DFT results

orthorhombic Ca2OS (Pmmn, no. 59) | PBEsol | ΔH_f -2.56 eV/atom
monoclinic Zn4Rh2Mg3 (C2/m, no. 12) | HSE12s | near-Fermi-level density of states (DOS, window half-width ≈ 0.2 eV) 0.282 states/eV per atom
Cr3Pd (Pm-3n) | PBEsol | bulk modulus K 260 GPa
monoclinic ordered AlAs0.6Sb0.4(010) surface (Cm, no. 8), d_slab = 4.2 Å | HSEsol | calculated bandgap 2.31 eV
trigonal ScCsGeBr6 (P312, no. 149) | PBEsol (remark: without LO-TO splitting) | highest Γ-point phonon frequency 254 cm^-1
CrPt4Ni3 (C2/m), Au substituting for Ni (next to 4 Ni and 8 Pt), 1 in 12 | PBEsol (remark: doubtful: it relaxed to a cell whose proportions differ from the given one's by over 8%) | near-Fermi-level density of states (DOS, window half-width ≈ 0.4 eV) 1.338 states/eV per atom | electron spin polarization in an energy window around E_F 4.63 % | net μ_spin per cell 14.7 Bohr magnetons | largest single-site spin moment (m_max) 2.166 Bohr magnetons
monoclinic SnSi6C(010) surface (Cm, no. 8), d_slab = 5.5 Å | LDA | ionization potential (IP) 5.02 eV
monoclinic Zr2S3(010) surface (C2/m, no. 12), d_slab = 5.4 Å | LDA | calculated bandgap 0.00 eV